DFT-PBEsol gives ScInN$_{2}$ [P-4m2] (+0.5% biaxial strain in the (001) plane) a hole effective mass (harmonic mean over directions) of 1.129 mₑ, a Voigt–Reuss–Hill shear modulus of 44.28 GPa, a Young's modulus (Voigt–Reuss–Hill average) of 120.1 GPa, a stiffness matrix element C11 of 229.9 GPa and a stiffness matrix element C12 of 77.23 GPa.
DFT-PBEsol predicts that α-BeO has a unit cell dimension a of 2.695 Å, a lattice constant c of 4.376 Å, a crystallographic density D$_{x}$ of 3.018 g cm⁻³, an avg. NN distance r$_{NN}$ of 1.645 Å, a shortest bond length from O to its first coordination sphere of 1.645 Å and a maximum distance from O to its first-shell neighbors of 1.653 Å. When it is measured, a = 2.7, c = 4.38 Å (wurtzite) and the density is 3 g/cm³ (fiber).
DFT-PBEsol gives AgAlTe$_{2}$ [I-42d] an effective mass of electrons of 0.10 mₑ.
HSE06@PBE predicts that MgO [Fm-3m] (at 9 GPa) has a calculated bandgap energy of 7.03 eV. Measurements on MgO (Fm-3m) at ambient pressure find a band gap of 7.83 eV.